## PtCl2(CO)2* → PtCl(CO)2* + Cl* elementary reaction on Si-terminated PtSi ((011) facet, axes b < a < c) with an Pt precoverage of 17.7 per nm², surface cell area 1.58 nm²
r2SCAN+rVV10//rev-vdW-DF2 results
remark: the same calculation in rev-vdW-DF2 missed its lab check on clean surfaces' barriers; the surface itself rearranges; an adsorbed state may be short-lived
activation barrier from the adsorbed reactant: 0.24 eV

## Ir (Fm-3m), solute Ag on the (111) surface, unreconstructed, with the B step (close-packed, with a triangular microfacet), on the vicinal (332) surface with terraces 12.5 Å wide, one Ag per 8.1 Å of step, with Ag attached to the step as an adatom
GGA-PBEsol results
height above the unrelaxed step edge: 0.02 Å
offset from the unrelaxed step edge towards the lower terrace: 2.31 Å
shortest Ag-Ir distance: 2.71 Å

## zinc-blende ZnS, H_i defect, charge -1, C2v symmetry, local vibrational mode: the 3rd highest of 3, a bend or wag of H across its bonds to Zn and Zn
RPBE at r2SCAN's lattice results
harmonic wavenumber (64-site cell, one k-point): 803 cm-1

## bare, unpassivated (100) MgO, surface Mg atom (bonded to 5 O, and to N of the adsorbate; 0.1 Å above the adsorbate-free surface's top heavy atom; one of 2 alike) beside intact adsorbed SiH2(NHtBu)2, coverage = 0.71/nm2
r2SCAN on r2SCAN+rVV10 geometries results
Bader charge of Mg (ground state): 1.68 e
Bader charge of Mg (with the core hole, counting its charge): 2.26 e

## amorphous InGaO_x (In/Ga = 1/2), Ga atom (with a share of the trapped electrons; neighbours O at 1.89, 1.93 and 1.95 Å; nearest metal In at 2.71 Å; 1.59 Å from the defect) at an O vacancy (charge 0; the missing O was bonded to 1 In and 2 Ga; nearest metals Ga at 1.6 Å, In at 1.7 Å, Ga at 1.9 Å, Ga at 3.0 Å and Ga at 3.4 Å)
HSE06 on r2SCAN geometries results
remark: such values missed their lab check; a learned potential made the glass
quadrupole coupling C_Q of ⁷¹Ga: 15.3 MHz
field-gradient asymmetry η: 0.26

## AlN(10-10) with one OH on each top Al and one H on each top N, with adsorbed NH2, adsorbed without dissociation, 1.08/nm²
r2SCAN+rVV10 results
remark: the surface is metastable, as it has a lower form
shortest hydrogen bond (N-H···O, from the adsorbate's H to the acceptor): 2.12 Å
largest change in N-H bond length on adsorption: 0.004 Å

## amorphous In-Ga-Zn oxide (In:Ga:Zn = 1:4:1), Ga atom (bonded to 4 O; 2.80 Å from the defect) at an O vacancy (charge 0; the missing O was bonded to 1 In, 2 Ga and 1 Zn; nearest metals Ga at 1.5 Å, Zn at 1.8 Å, In at 2.3 Å, Ga at 2.8 Å and Zn at 3.1 Å)
HSE06 on r2SCAN geometries results
remark: such values missed their lab check; a learned potential made the glass; the sign means little, as η is near 1
quadrupole coupling C_Q of ⁷¹Ga: 14.7 MHz

## an extra Mo atom in amorphous TiSi2O6, Fermi level at mid-gap
r²SCAN results
remark: not checked against measurements; a learned potential made the glass; a higher charge may be more stable
most stable charge state: 2 e

## aminated monoclinic HfO2(001) with 3.8 bridging NH2 and 3.8 bridging OH per square nanometre, gain peak (mostly the O-H stretch of hydrogen-bonded OH bonded to two Hf) in the infrared difference spectrum (after less before, reacting groups only, field normal to the surface, 20 cm-1 line width) of the step N-H* + SiMe3(NMe2) → N-SiMe3* + HNMe2, cell area 1.1 nm²
r2SCAN+rVV10 results
remark: not checked against measurements; the product may have lower forms
infrared intensity gained (per cell, as that of one line of the same height): 5.4 km/mol

## HCl* → Cl* + H* on Si-terminated CoSi2(111) with 5.4 N/nm² precoverage, surface cell area 1.12 nm²
rev-vdW-DF2 results
remark: the surface itself rearranges; counts from the reactant's rearranged layer; may include a further rebuilding of the surface; the layer is metastable
Cl-H distance in the transition state (breaking bond): 1.48 Å
magnitude of the transition state's imaginary frequency (rigid slab): 519 cm-1
net Bader charge on the adsorbate in the transition state: -0.20 e
zero-point correction to the forward barrier: -0.09 eV

## amorphous Ga-Zn oxide (Ga:Zn = 2:1), O atom (neighbours Ga at 1.91 Å (which has 4 O), Ga at 1.97 Å (4 O), Ga at 2.09 Å (5 O), Zn at 2.25 Å (4 O); 2.0 Å from the defect) at an O vacancy (charge +2; the missing O was bonded to 2 Ga and 1 Zn; nearest metals Zn at 1.9 Å, Ga at 1.9 Å, Ga at 3.0 Å, Zn at 3.3 Å and Ga at 3.5 Å)
LAK with a full core hole on r2SCAN geometries results
remark: such values missed their lab check; a learned potential made the glass
shift of the onset of the O K-edge absorption (relative to the same atom without the defect): -1.15 eV
shift of the centroid of the O K-edge absorption (relative to the same atom without the defect): -0.57 eV

## monoclinic ZrO2(010) between TiN(001) electrodes with 5.5 more O per nm², N atom (bonded to 1 N at 1.36 Å and 3 Ti at 2.03 to 2.04 Å; bonded to the added N; in the electrode's outer plane) at N on O's site (0.7 Å outside the electrode's outer plane) in a stack
PBEsol ΔSCF on r2SCAN geometries results
remark: atoms' shifts narrowly missed their lab check; one small model of the interface; includes a wider rearrangement of the stack; atoms move off their sites
core-level N 1s binding energy (from the Fermi level, calibrated to one measured line): 397.48 eV
core-level N 1s binding-energy shift (relative to the mean line inside the electrode without the defect): 0.08 eV
initial-state part of the N 1s shift (relative to the mean line inside the electrode without the defect): -0.14 eV
final-state (screening) part of the N 1s shift (relative to the mean line inside the electrode without the defect): 0.22 eV

## bare Al(111) surface, reaction Pt(MeCp)Me3 → Pt(MeCp)Me2* + Me* (dissociative adsorption), 1.10 nm² surface cell
r2SCAN+rVV10 results
remark: other bonds change too
zero-point correction to the reaction energy (from the separated reactants to the product): -0.06 eV

## Sn diffusion along the coincidence interface of Ru(0001) with Ti-terminated TiN(111), matched at 16:13 surface cells, rotated by 13.9°, TiN strained by 0.3% and 0.3%
r²SCAN results
remark: this method missed its lab check; an idealized interface
energy of the substitutional Sn above the most stable state of Sn there: 0.00 eV
energy of the pair of substitutional Sn and a vacancy on Ru sites above the most stable state of Sn there: 1.35 eV

## RuTi (Pm-3m), vacancy-mediated Zn diffusion, on the Ru sublattice, in a pair with one Ru vacancy
optB86b-vdW on r2SCAN geometries results
remark: not checked against measurements; an upper bound; activation energies built on it missed their lab check
migration barrier (in all three dimensions): 3.97 eV
top of the highest hop in which the guest moves (above the lowest guest-vacancy pair): 3.23 eV

## Si(111) slab with H atoms on the remaining surface sites, band of the wag of SiH2 bonded to Cl and Si (one mode per cell) at the reacting site after the step SiH2Cl2(g) → SiH2Cl* + Cl* (at two neighbouring top atoms (bare Si and bare Si)), cell area 1.2 nm²
GGA-PBEsol results
remark: not checked against measurements; the product may have lower forms
infrared intensity (per cell, field normal to the surface): 70 km/mol

## (CH3)2NNH2* to N(CH3)2* + NH2* conversion on a cymene-precovered Ru(0001) surface (0.6 cymene per nm²), 1.59 nm² cell, cymene: p-cymene
r2SCAN+rVV10//rev-vdW-DF2 results
remark: the same calculation in rev-vdW-DF2 missed its lab check on clean surfaces' barriers; the clean surface's cell may differ in width
energy of the transition state less that on the clean surface, both relative to the gas: 0.33 eV

## HfSiO4 (I4_1/amd), F_O–Al_Si pair, charge -1, spin 1/2, about Cs symmetry, nucleus: O with 1 Si at 1.63 Å and 2 Hf at 2.11 to 2.25 Å, 4.35 Å from the atom with the most spin, mean of 2 alike
r2SCAN on HSE06 geometries results
remark: this charge is never the stable one
net spin on the atom (in its Voronoi cell): 0.001 electrons

## GeH4 adsorbed on fluorinated rutile TiO2(110), with 5.2 terminal F and 5.2 bridging F per nm², coverage 0.87 per nm², reacted: split into GeH2F2 (with F2 from the surface, unbound) and H2 (unbound), 2 Ge-H bonds opened and 1 H-H bond formed
r2SCAN+rVV10 results
remark: not checked against measurements; electrons probably enter the slab's conduction band, so it's sensitive to the cell and method; depends on the slab's thickness; the surface is metastable, as it has a lower form; other products may be lower
reactive adsorption energy from the gas (negative if exothermic): -1.01 eV

## reaction CoCp(CO)2* → Co(cyclo[CCHCHCHCH])(CO)2* + H* on Co/Si-terminated CoSi(100) precovered with 14.1 Si per nm², surface cell area 1.56 nm²
optB88-vdW//rev-vdW-DF2 results
remark: the same calculation in rev-vdW-DF2 missed its lab check on clean surfaces' barriers; the barrier may be too high, as the path starts above the reactants' lowest state; the surface itself rearranges; it binds differently on the clean surface
energy of the transition state less that on the clean surface, both relative to the gas: 2.04 eV

## beta-Ga2O3, Hf_Ga–Ca_Ga pair, charge +1, spin 1/2, on the Ga site with 6 O at a mean 2.00 Å and the Ga site with 6 O at a mean 2.00 Å, about C1 symmetry, nucleus: Ga with 4 O at 1.80 to 1.91 Å, 1.91 Å from the atom with the most spin
r2SCAN on HSE06 geometries results
remark: the isotropic part lacks core polarization; in a test radical the isotropic part was over 25% off the all-electron value
isotropic ⁶⁹Ga hyperfine coupling a: -73.8 MHz
axial ⁶⁹Ga hyperfine coupling b (A∥ = a + 2b): 1.45 MHz

## isolated slab of 6 cation layers cleaved from bulk rutile GeO2 (P42/mnm) along the (101) plane, (2×1) cell, 6 H2O(ads)/46 Å² on each side
r2SCAN+rVV10 results
remark: not checked against measurements; some molecules are loosely bound and turn easily; sensitive to the arrangement of H; the k-mesh can miss a band edge
ionisation energy (mean of both faces): 6.37 eV
electron affinity (mean of both faces): 3.46 eV
calculated band gap (counting any surface states): 2.90 eV

## silanol-terminated SiO2(101) in the α-cristobalite structure, αOH = 4.9 OH/nm² (single silanols only), reaction O-Cr(acac)2* + H2O → O-Cr(OH)(acac)* + Hacac (co-reactant's ligand exchange; following O-H* + Cr(acac)3 → O-Cr(acac)2* + Hacac; the grafted Cr is bonded to one O and one OH of the surface), 1.63 nm² surface cell
RPBE//r2SCAN+rVV10 results
remark: r2SCAN+rVV10 missed its lab check on barriers; a lower path may exist; the saddle may be that of another motion
activation barrier (from the adsorbed state): 1.10 eV
transition-state energy (relative to the separated reactants): 0.72 eV
reverse barrier (from the adsorbed products): 0.06 eV

## unsupported 6-cation-layer (001) slab cleaved from ferroelectric o-Hf0.5Zr0.5O2 (Pca21), polar axis c, Hf and Zr in alternating planes, 1×2 cell, with 2 OH⁻ on the positive face and 2 H⁺ on the negative face, doped with 2 Dy for Hf and 1 O vacancy per 53 Å² cell, dopants in the outermost cation layer at the negative face
one-shot HSE06 on r2SCAN+rVV10 orbitals and geometries results
remark: not checked against measurements; includes a lasting rearrangement of the host
solution energy (taking up bixbyite Dy2O3 and giving off monoclinic HfO2): -0.374 eV per Dy